Computed values

1. cubic MgAgSb (magnesium silver antimonide) [F-43m]: r2SCAN meta-GGA lowest principal plasma energy 2.48 eV, integrated solar absorptance A_sol of an optically flat surface 57 %, −Re(ε)/Im(ε) at a wavelength of 250 nm 0.88, R at 250 nm 61 %, visible light transmission (VLT) at 10 nm film thickness 27 %, absolute reflectance anisotropy between polarizations at 250 nm 0 points
2. Ca2Pt3 [Immm]: r2SCAN meta-GGA ρph(300 K) along the best-conducting direction (r2SCAN) 9.64 μΩ·cm, maximum-to-minimum directional resistivity ratio from the r²SCAN functional 2.39, Ziman resistivity ρe-ph at T = 77 K (r²SCAN) 2.61 μΩ·cm, temperature coefficient of the phonon-limited resistivity at 300 K in r2SCAN 0.348 % per K, τ_Drude(300 K) 26.7 fs, plasma energy ħω_p (r2SCAN) 3.73 eV
3. cubic RhTe2 (rhodium telluride) [Fm-3m]: r2SCAN meta-GGA magnetic moment per atom 0.0 μ_B/atom
4. tetragonal Ra2IrH4 (radium iridium hydride) [I4/mmm]: r2SCAN meta-GGA electron-phonon resistivity at 300 K 16 μΩ·cm
5. tetragonal Cu2ZnHfTe4 (copper zinc hafnium telluride) [P-42m]: DFT (PBE) high-frequency dielectric constant ε∞ 8.36, lowest zone-center optical phonon frequency 56 cm^-1, highest Γ-point phonon frequency including LO–TO splitting 206 cm^-1, inverse effective dielectric constant (1/ε∞ − 1/ε_0) 0.0121
6. tetragonal CsIF [I4/mmm]: r2SCAN, of the electrons alone, at long wavelengths real part of the refractive index 1.725, birefringence δ 0.373
7. Ti2TaRe [F-43m]: r2SCAN meta-GGA magnetic moment per atom 0.6 μ_B/atom
8. trigonal TaWC (tantalum tungsten carbide) [P3m1]: PBEsol with the coupling to phonons electronic heat capacity coefficient γel 3.09 mJ/(mol K²)